First-principles data

Ag (Fm3̄m) (fully relaxed (111)[11̄0] shear deformation) was studied in r²SCAN, where its shortest Ag–Ag bond length at peak stress among bonds present in the unstrained crystal equals 2.83 angstrom and its longest Ag–Ag bond length at peak stress (bonds as defined in the unstrained crystal) equals 3.08 angstrom.